DFT results

detailed balance with unit sticking on RPBE//rev-vdW-DF2 gives PF3 adsorbed on Mo/Si-terminated tetragonal MoSi2(110) (remark: the same calculation in rev-vdW-DF2 missed its lab check on binding energies) a log10 of the desorption rate constant in s⁻¹ at 200 °C of 5.1, a log10 of the desorption rate constant in s⁻¹ at 300 °C of 7.0 and a log10 of the desorption rate constant in s⁻¹ at 400 °C of 8.4. LDA on r2SCAN+rVV10 geometries predicts that an unsupported 6-cation-layer ZrO2 (010) slab cleaved from the centrosymmetric orthorhombic Pbcn phase (1 adsorbed H2O per face per 26 Å² surface unit cell, indices based on a 5.0 × 5.6 × 5.2 Å unit cell) (remark: not checked against measurements; the Pbcn crystal isn't quite a minimum; it may have no barrier to the lower form; sensitive to the arrangement of H; only metastable) has an absolute value of the vacuum-level discontinuity across the film of 0.01 eV. r²SCAN predicts that C on Hf's site near the interface of monoclinic HfO2(001) on amorphous SiO2 (0.4 Å into the monoclinic HfO2 from interface 2, at a site bonded to 7 O) (remark: one site in one model; includes a wider rearrangement of the stack; its depth differs with its charge; the same calculation in HSE06 missed its lab check) has an ε(0/-2) − E_VBM (monoclinic HfO2) of 3.66 eV. HSE06 on r2SCAN geometries gives an In atom (bonded to 5 O; to 6 O without the defect; 2.53 Å from the defect) at an O vacancy with two H 2.1 and 4.1 Å away (charge +2; as one H on metal and a hydroxyl; the missing O was bonded to 1 In and 2 Ga; the metals nearest to the vacant site are Ga at 2.4 Å, In at 2.5 Å, Ga at 2.6 Å, In at 3.2 Å and In at 3.3 Å) in amorphous In-Ga-Zn oxide (In:Ga:Zn = 3:2:1) (remark: such values missed their lab check, which had only other elements; a learned potential made the glass; the sign means little, as η is near 1) a C_Q (e²qQ/h) of ¹¹⁵In of 160 MHz. DD-r2SCAN predicts that a pair made of substitutional strontium on the hafnium site and a vacancy on the oxygen sublattice (SrHf–VO) in HfZrO4 (#7) (ordered alloy, lowest-energy configuration for each charge state) (remark: not checked against measurements) has a defect relaxation volume for q = 0 of 9.1 Å^3, a biaxial strain coefficient of the formation energy, (001) plane, tensile strain positive, charge state q = 0 of -117 meV/% and a ∂E_form/∂ε for [100] uniaxial loading with free lateral relaxation, tensile strain positive, charge 0 of -61 meV/%. HSE06 predicts that substitutional manganese on the strontium site (MnSr) in tausonite (SrTiO3) has a r_min(Mn–O), charge state q = +3 of 1.77 Å, a Mn off-site displacement, q = +3 of 1.14 Å, a r_min(Mn–O), charge state q = +2 of 1.77 Å, a Mn off-site displacement, q = +2 of 1.16 Å, a r_min(Mn–O), charge state q = +1 of 1.95 Å and a Mn off-site displacement, q = +1 of 0.98 Å. PW6B95-D3(BJ)//ωB97X-D3(BJ) gives an intermediate complex in the ligand exchange HfHI3 + BH3 → HfH2I2 + BH2I in the gas phase (singlet state, old and new bonds both present) (remark: not checked against measurements) a relative enthalpy ΔH at 298 K (isolated reactants taken as zero) of -108.5 kJ mol⁻¹. LAK ΔSCF on r2SCAN geometries gives an added Si atom (bonded to 1 O at 1.76 Å, 2 Ti at 2.57 to 2.59 Å and 1 Zr at 2.81 Å; 2.1 Å into the orthorhombic Hf0.5Zr0.5O2 from the electrode's outer plane that the polarization points towards) at Si on Zr's site (2.1 Å into the orthorhombic Hf0.5Zr0.5O2 from the electrode's outer plane that the polarization points towards) in a stack of orthorhombic-phase Hf0.5Zr0.5O2 with TiN(111) top and bottom electrodes (remark: atoms' shifts narrowly missed their lab check; one small model of the interface; includes a wider rearrangement of the stack; atoms move off their sites; the stack's own moments are left out; the oxide's binding energies are probably too high) a Fermi-level-referenced Si 2p binding energy (calibrated with one measured line) of 99.69 eV. r²SCAN gives an extra S atom in amorphous TiSi (mean over cells) (remark: not checked against measurements; a site's energy may be too low, if the glass itself settled; a most stable site has a host atom moved to another place, and a lower one may have been missed; a learned potential made the glass) a zero-point correction to the solution energy at the most stable site (from triplet S2 gas) of 0.04 eV. r²SCAN gives an O atom (neighbours Ga at 1.80 Å (which has 4 O), Ga at 1.87 Å (4 O), In at 2.13 Å (6 O); 2.96 Å from the defect) at an O vacancy holding one H (charge +1; as H on metal; the missing O was bonded to 1 Ga and 3 Zn; nearest metals Zn at 1.8 Å, Zn at 1.8 Å, Zn at 2.2 Å, Ga at 2.7 Å and Zn at 3.3 Å) in amorphous In-Ga-Zn oxide (In:Ga:Zn = 1:1:2) (remark: not checked against measurements; a learned potential made the glass; without the cell's charged background, about 0.2 eV higher per unit of positive charge; with the core hole its sign may differ) an O 1s XPS binding energy shift (initial-state approximation) referenced to the mean of all O sites in the defect-free film of 0.67 eV and an initial-state O 1s core-level shift (CLS) from the same atom's binding energy in the pristine structure of 0.42 eV. HSE06 ΔSCF on r2SCAN+rVV10 geometries gives a surface Hf atom (bonded to 6 O, and to N of the adsorbate; 1.8 Å below the adsorbate-free surface's top heavy atom) beside the adsorbed product of the step O-H* + O-Sn(NMe2)3* → (O)2Sn(NMe2)2* + HNMe2 (earlier: Sn(NMe2)4 binds at O-H and loses NMe2 as HNMe2) on OH-terminated m-HfO2(-111) (terminal OH: 2.3 nm⁻², bridging OH: 2.3 nm⁻²) (at a coverage of 0.76/nm²) (remark: its lab check passed, but had no case like this; the product may have lower forms; less sure for a transition metal in a compound) a Hf 4f7/2 binding energy shift relative to the substrate peak of 0.09 eV. HSE06 on r2SCAN+rVV10 geometries gives antipolar orthorhombic (Pbca) HfO2 with La on 6.25% of the cation sites, compensating vacancies on 1.56% of the O sites and uncompensated vacancies on 1.56% of the O sites (stress-free, one quasi-random Hf30La2O62 cell) (remark: not checked against measurements) a HOMO offset relative to the polar orthorhombic Pca2_1 phase, with levels aligned at the anions of 0.11 eV and a CBM relative to the polar Pca21 phase's CBM, anion-aligned of 0.12 eV. r2SCAN+rVV10 gives a free-standing HfO2 slab (parent phase: polar orthorhombic Pca21, orientation: (100), cation layers: 6) (polar axis c, 1×2 cell, bare, doped with 1 Nb for Hf and 1 N for O per 51 Å² cell, dopants in the middle layers) (remark: not checked against measurements; the doped film is only metastable; the k-mesh can miss a band edge) an ionization energy (IE) on the side with the higher vacuum energy of 7.67 eV, an ionisation energy I measured to the lower of the slab's two vacuum levels of 7.56 eV, a depth of the conduction band minimum below the higher of the two surface vacuum levels of 4.32 eV, an E_EA on the low-vacuum-level side of the slab of 4.20 eV and a theoretical energy gap (counting any surface states) of 3.36 eV. DD-PBE0 on HSE06 geometries predicts that In on Si's site next to interstitial Cr in diamond cubic Si (Fd-3m) (charge 0, spin 5/2, about C3v symmetry, nucleus: Si with 4 Si at 2.35 to 2.36 Å, 4.52 Å from the atom with the most spin, mean of 3 alike) has an atomic spin population (Voronoi partitioning) of 0.011 electrons. r2SCAN+rVV10//rev-vdW-DF2 predicts that the reaction Si3H8* → SiH3SiHSiH3* + H* on Si-terminated C54-TiSi2(111) precovered with 3.9 (Cp) per nm² (lateral cell area: 1.82 nm²) (remark: the same calculation in rev-vdW-DF2 missed its lab check on clean surfaces' barriers; it may split as it lands; the layer has a lower arrangement that the search missed; the surface itself rearranges; the layer rearranges into a higher form than its reference, and a lower one may exist; the barrier may be too low, as DFT didn't follow the whole path) has an E_TS − E_IS, with the adsorbed reactant as initial state of 2.19 eV. rev-vdW-DF2 gives decomposition of adsorbed CCO to adsorbed CO and adsorbed atomic carbon on Al/Ru-terminated RuAl(110) a r‡(C–C), breaking bond of 1.78 Å, a transition-state imaginary-mode wavenumber with immobile slab atoms, sign dropped of 396 cm^-1, a q_ads(TS), net Bader charge of -0.84 e and a ΔZPE‡ (forward) of -0.08 eV. PBEsol predicts that Ni_Al substitution at the (112)[1-10] STGB in θ-CuAl2 (areal solute density 1.21 atoms/nm²) (remark: not checked against measurements; may include another fault beside the boundary; a lower structure may exist) has an E_seg (best site, relative to the matching site in bulk CuAl2, negative if bound) of -1.00 eV. HSE06 + one-dimensional multiphonon theory gives F on N's site next to S on N's site in wurtzite GaN (P63mc) (net spin 1 μB at charge +2 and 0 μB at charge +1) (remark: one charge is never the lowest (negative U); the pair isn't bound at some charges; near or past the s-wave limit, so it only shows fast capture; such values missed their lab check badly, and real capture can be far faster) an electron capture cross-section σ_n at room temperature via direct multiphonon emission, defect charge q = +2 before capture of 2e-13 cm², an electron capture cross-section σ_n at 150 K via direct multiphonon emission, defect charge q = +2 before capture of 1.6e-13 cm², an electron capture cross-section σ_n at 450 K via direct multiphonon emission, defect charge q = +2 before capture of 2.5e-13 cm², an electron trapping coefficient at room temperature via direct multiphonon emission, trap charge state +2 prior to capture of 5.2e-06 cm³/s and a local Arrhenius activation energy of the electron-capture cross-section σ_n at about 300 K, trap charge +2 before capture of 0.01 eV. TASK on r2SCAN geometries gives hexagonal SiC (4H, P6₃mc) containing 7.6×10²⁰ V atoms/cm³ in place of 1.56% of the Si atoms (periodic neutral impurity centers of C_1h symmetry, pseudo-cubic site with a first shell of 4 C, pristine r2SCAN lattice vectors, non-SOC calculation) (remark: not checked against measurements; another form is close in energy, and other methods may prefer it) a shift on doping of the fourth-lowest level into which the conduction band edge splits (majority spin) of 0.081 eV and a spectral weight of the fourth-lowest level into which the conduction band edge splits (majority spin) of 37 %. PBE0-D3(BJ)/SMD//B3LYP-D4 gives Al–O bond cleavage in the aluminum silicate cluster model Al(OH)2(H2O)–OSi(OH)3 by HF with H3O⁺ in aqueous solution (3 more waters included explicitly, 1 mol dm⁻³ etchant with its components already associated, metal first takes up the new ligand) (remark: this method missed its lab check; the change with temperature is unreliable; the metal has fewer neighbors than in many solids, so may react far more easily than its film; the metal may hold too few waters; ωB97M-V's barriers on metals are below measured ones; forms with a further bridge, which can be much lower, were left out) a log10 k (Eyring, per bond, k in s⁻¹, 80 °C, 1 M preassociated etchant) of 3.6. r2SCAN+rVV10 gives the 4H-SiC(0001) surface with every top-layer Si capped by one H, after 1.0 H per nm² are exchanged for I (A = 0.98 nm² per surface cell) (remark: on the hexagonally stacked one of this polytype's two terraces; this method missed its lab check on level shifts) a shift of the vacuum level from the unmodified surface, relative to the potential deep in the slab of 0.13 eV. HSE06 gives Fe substituting for Mo adjacent to V_Te in free-standing monolayer 2H-MoTe2 (remark: a hybrid suits the metal reservoir poorly; a lower bound, as the guest's own compounds aren't counted; not checked against measurements) a formation energy of the neutral defect, Mo-rich, relative to body-centred cubic Fe of 2.99 eV and a formation energy of the neutral defect, Te-rich, relative to body-centred cubic Fe of 2.49 eV. r²SCAN gives an O atom (bonded to 3 In and 1 Zn; 3.40 Å from the defect) at an O vacancy with one H 2.1 Å away (charge -1; as H on metal; the missing O was bonded to 3 In and 1 Zn; the metals nearest to the vacant site are Zn at 1.7 Å, In at 1.7 Å, In at 2.1 Å, In at 2.6 Å and Zn at 3.6 Å) in amorphous indium gallium zinc oxide with an atomic ratio of In:Ga:Zn = 2:1:2 (remark: not checked against measurements; a learned potential made the glass; it may ionize in a larger cell; metals trap two of the electrons, and in HSE06 such forms are almost never as stable as charge +1; without the cell's charged background, about 0.2 eV higher per unit of positive charge; with the core hole its sign may differ) an O 1s XPS binding energy shift (initial-state approximation) referenced to the mean of all O sites in the defect-free film of 0.08 eV and an initial-state O 1s core-level shift (CLS) from the same atom's binding energy in the pristine structure of -0.44 eV. r2SCAN+rVV10//rev-vdW-DF2 gives the reaction Ti(Cp)* + H* → Ti* + CpH* on Si/Ti-terminated Ti5Si3(0001) (remark: the same calculation in rev-vdW-DF2 missed its lab check; run without spin, with rev-vdW-DF2's change with spin added; the program warned about an electronic state; the path's real top is probably higher; only an estimate, as no saddle converged) an E_act vs. separately adsorbed reactants of 3.22 eV.